DFT results

Q: What does r2SCAN+rVV10 give for K₃NpSn₂S₆ (C2/m, no. 12)?
A: The shortest Np–S bond length is 2.70 Å, the shortest Sn–S bond length is 2.82 Å and the shortest K–S bond length is 3.15 Å.